- S₂SeTeZn₄ (space group #115), m/n superlattice, m = 1, n = 1: HSE06@PBE calculated band gap 2.01 eV
- AlCo₄Fe₂Zn (space group #123), m/n superlattice, m = 1, n = 1: PBEsol density 8.252 g/cm³, mean distance to the nearest neighbour 2.427 Å, lattice constant a 3.949 Å, lattice constant c 5.674 Å, mean distance from Al to its 8 nearest neighbours 2.422 Å, mean distance from Zn to its 8 nearest neighbours 2.441 Å
- PbI2, sheet, two layers, parallel, I over a deeper I: HSEsol electron affinity 3.83 eV
- Al₂BrP (space group #31): PBEsol volume 26.7 Å³/atom
- gallium telluride, two-dimensional structure, two monolayers stacked with a 180° twist, tellurium over hollow sites: PBE+D3 ionization energy 4.89 eV
- AlBNP (space group #156): MACE-MPA-0 (machine-learned potential) volume 11.7 Å³/atom
- AlGaInSb₃ (space group #115), m/n superlattice, m = 1, n = 1: MACE-MPA-0 (machine-learned potential) volume 31.8 Å³/atom
- AlGaIn₂N₆Sc₂ (space group #8), m/n superlattice, m = 1, n = 1: PET-OMat-S (machine-learned potential) formation energy -0.86 eV/atom
- Si₂Sn (space group #74): RPBE volume 25.3 Å³/atom
- SSeTi₂ (space group #14), m/n superlattice, m = 2, n = 2: LDA (remark: doubtful: the average over energy may be far from the value at the Fermi level itself, and can even change the other way) density of states within about 0.4 eV of the Fermi level 0.622 states/eV per atom
- MgS₆Si₂Zn (space group #1), m/n superlattice, m = 1, n = 1: PET-OMAD-S+D3(BJ) (machine-learned potential) elastic Debye temperature 304.6 K
- SnSSe, sheet, two layers, parallel, Se over Sn: PBEsol+D3 calculated band gap 0.51 eV
- GaRe₃ (space group #139): SCAN (remark: doubtful: it includes the strain energy of another functional's geometry) formation energy 0.26 eV/atom
- cobalt (space group #225): rSCAN net magnetic moment 1.84 μB/atom; vs measured: saturation moment per atom = 1.7 μB (fcc, approximate value)
- H₆InMg₂Tl (space group #123), m/n superlattice, m = 1, n = 1: MACE-MPA-0 (machine-learned potential) volume 12.7 Å³/atom
- Cd₂SeTe (space group #156): PBE+D3(BJ) formation energy -0.43 eV/atom